Simulation summary

Within RPBE//rev-vdW-DF2, the Br-transfer step from adsorbed SiBr₂(CH₃)₂ to the Mo(110) surface, SiBr₂(CH₃)₂* → SiBr(CH₃)₂* + Br* (remark: the barrier may be too low, as DFT didn't follow the whole path; the reactant is unbound in this method, so this means little) is found to have an activation barrier from the adsorbed reactant of 0.30 eV. the reaction RuO(Cp)* → RuO* + (Cp)* on Ru(0001) was studied in rev-vdW-DF2 (remark: this method missed its lab check; only an estimate, as no saddle converged), where its activation barrier from the adsorbed reactant equals 0.75 eV.